{"formula": "TiNi5(0 1 0) slab", "sg": "Cmmm", "case": "15.8 Å film", "xc": "MS-PBEl", "work function [eV]": 4.43}
{"formula": "Zr3NbBi", "case": "slab model of the (001) surface, about 11 Å thick (on the ordered crystal's own axes), with As for the outermost Bi", "xc": "rMS-RPBEl", "work function [eV]": 3.67}
{"formula": "ScCo6Ge6(10-11) slab", "sg": "P6/mmm", "case": "11.3 Å film", "xc": "GGA-PBEsol", "work function [eV]": 4.90}
{"formula": "CaPtSiGe2", "sg": "I4mm", "case": "(100) surface, 8.7 Å film", "xc": "r2SCAN+SOC", "work function [eV]": 4.28}
{"formula": "Ti2RhC(11-20) slab", "sg": "R-3m", "case": "7.4 Å film", "xc": "HSE12", "work function [eV]": 3.21}
{"formula": "TiRhAs(10-10) slab", "sg": "P-62m", "case": "5.6 Å film", "xc": "HSE", "work function [eV]": 4.06}
{"formula": "Sc4PtNi3(11-20) slab", "sg": "R-3m", "case": "4.5 Å film", "xc": "r2SCAN+rVV10", "work function [eV]": 3.38}
{"formula": "Ba2Pt2In(0 1 0) slab", "sg": "C2/c", "case": "9.3 Å film", "xc": "r2SCAN+SOC", "work function [eV]": 2.64}
{"formula": "Hf4GeC2P", "sg": "P-6m2", "case": "(11-20) surface, 8.3 Å film", "xc": "rev-vdW-DF2", "work function [eV]": 3.82}
{"formula": "In3Se4(1 1 0) slab", "sg": "C2/m", "case": "3.8 Å film", "xc": "r2SCAN+SOC", "remark": "doubtful: a missing or small moment may come from starting with too little spin, or none", "work function [eV]": 4.93}
{"formula": "inverse Heusler Mn2CoSb(1 1 0) slab", "case": "8.3 Å film", "xc": "vdW-DF-cx", "remark": "doubtful: the run may have ended in a false, metastable or unconverged electronic or spin state", "work function [eV]": 4.51}
{"formula": "W6Ag", "case": "(110) film, about 8 Å thick ({521} on the underlying cubic axes), with Re for the outermost W", "xc": "r²SCAN", "work function [eV]": 4.33}